DFT results

Q: What does PBEsol give for Sn segregated to the (21-31) twin boundary of hcp Ru (area per solute atom of 0.93 nm²) (remark: only its sign in r2SCAN was checked against measurements)?
A: The Δ(2γ_int) per solute atom in the Rice-Wang model, solute at its most stable site on either fracture surface (negative = embrittling) is -2.01 eV.

Task: estimate the RPBE result for S replacing Al at the θ-CuAl2(001)/WC-type TaN(0001) coincidence interface (Al-terminated CuAl2, Ta-terminated TaN) (1 solute per 1.08 nm², 3:15 surface unit cell match, twist angle 15°, TaN strain 0.1% and -3.7%) (remark: the same calculation in r2SCAN missed its lab check; an idealized interface, with no sites tried inside the TaN; the conductor would break within itself first; the fracture surfaces are metastable).
Answer: Rice-Wang change in work of separation per solute atom, solute on the TaN fracture surface (negative if embrittling) -3.16 eV

Q: What does PBEsol give for Cu substituting for Ni at the Σ3 (111)[1-10] symmetric tilt grain boundary in fluorite NiSi2 (one solute atom per 0.88 nm²) (remark: not checked against measurements)?
A: The Δ(2γ_int) per solute atom in the Rice-Wang model, solute at its most stable site on either fracture surface (negative = embrittling) is 0.32 eV.

Task: estimate the RPBE result for Zr at the fcc Cu Σ7 (321)[-111] symmetric tilt GB (area per solute atom of 0.96 nm²) (remark: only its sign in r2SCAN was checked against measurements).
Answer: free-surface minus interface segregation energy per solute atom (Rice-Wang, negative = embrittling), with the solute at its as-cleaved surface site 0.93 eV

Q: What does r2SCAN give for Sb at the Σ9 (114)[1-10] symmetric tilt grain boundary in bcc Mo (one solute atom per 0.84 nm²) (remark: only its sign was checked against measurements)?
A: The Δ(2γ_int) per solute atom in the Rice-Wang model, solute at its most stable site on either fracture surface (negative = embrittling) is -2.50 eV and the change in the Griffith work of interfacial separation due to the solute (most stable site on either fracture surface) is -0.48 J/m2.

Task: estimate the RPBE result for the Si→Cl substitution at the coincident-site-lattice interface of C54 TiSi2(001) and body-centered cubic Ta(110) (interface of 6:15 surface cells with one solute atom in each 1.18 nm², lattices rotated 10.7° relative to each other, Ta strain components 1.6% and 0.2%, shortest cell edge a and longest c) (remark: the same calculation in r2SCAN missed its lab check; an idealized interface, with no sites tried inside the Ta; the conductor would break within itself first).
Answer: ΔW_sep per solute atom (Rice-Wang), solute on the Ta fracture surface, negative for embrittlement -3.19 eV

Task: estimate the r2SCAN result for P-for-Si substitution at the CSL interface of tetragonal WSi2(110) and TiN(111) (N-terminated) (1 solute per 0.71 nm², 4:9 surface unit cell match, twist angle 0.2°, TiN strain 1.2% and 0.4%) (remark: this method missed its lab check; an idealized interface, with no sites tried inside the TiN; the fracture surfaces are metastable).
Answer: Rice-Wang change in work of separation per solute atom, solute on the WSi2 fracture surface (negative if embrittling) -1.05 eV and change in interfacial work of separation ΔW_sep per area, solute on the WSi2 side after fracture -0.24 J/m2

Q: What does RPBE give for N-segregated Mo(001)/TiN(001) coincidence interface (1 solute per 0.79 nm², 8:9 surface unit cell match, twist angle 45°, TiN strain -0.7% and -0.7%) (remark: the same calculation in r2SCAN missed its lab check; an idealized interface, with no sites tried inside the TiN)?
A: The ΔW_sep per solute atom (Rice-Wang), solute on the Mo fracture surface, negative for embrittlement is -1.23 eV.

Task: estimate the r2SCAN result for S substitution for Al at the coincidence-lattice interface between RuAl(110) and O-terminated α-quartz SiO2(0001) (1 solute per 1.26 nm², 10:6 surface unit cell match, twist angle 0°, SiO2 strain 1.1% and -1%) (remark: this method missed its lab check; an idealized interface, with no sites tried inside the SiO2; the partner has distorted; may not be fully relaxed; the host has moments that may be an artifact; the interface was relaxed in a higher electronic state; the conductor would break within itself first; the fracture surfaces are metastable; the bare oxygen-rich face may have a lower form).
Answer: Rice-Wang change in work of separation per solute atom, solute on the RuAl fracture surface (negative if embrittling) -0.99 eV and change in interfacial work of separation ΔW_sep per area, solute on the RuAl side after fracture -0.13 J/m2

Task: estimate the PBEsol result for Al in place of Ni at the Pnma-NiSi(010)/TaN(0001) coincidence interface, the latter Ta-terminated and WC-type (1 solute per 1.42 nm², 5:19 surface unit cell match, twist angle 7.4°, TaN strain 3.5% and -3%) (remark: the same calculation in r2SCAN missed its lab check; an idealized interface, with no sites tried inside the TaN; the conductor would break within itself first).
Answer: Rice-Wang change in work of separation per solute atom, solute on the NiSi fracture surface (negative if embrittling) -0.62 eV

Q: What does PBEsol give for Ag impurity at the Σ9 (114)[1-10] symmetric tilt grain boundary in face-centered cubic Rh (area per solute atom of 1.23 nm²) (remark: only its sign in r2SCAN was checked against measurements; the fracture surfaces are metastable)?
A: The free-surface minus interface segregation energy per solute atom (Rice-Wang, negative = embrittling), with the solute at its as-cleaved surface site is 0.04 eV.

Q: What does r2SCAN give for Ta-for-Si substitution at the CSL interface of tetragonal MoSi2(110) and TiN(111) (Ti-terminated) (1 solute per 0.71 nm², 4:9 surface unit cell match, twist angle 0.1°, TiN strain 0.9% and 0.6%) (remark: this method missed its lab check; an idealized interface, with no sites tried inside the TiN; the conductor would break within itself first)?
A: The Rice-Wang change in work of separation per solute atom, solute on the TiN fracture surface (negative if embrittling) is 1.98 eV and the change in interfacial work of separation ΔW_sep per area, solute on the TiN side after fracture is 0.45 J/m2.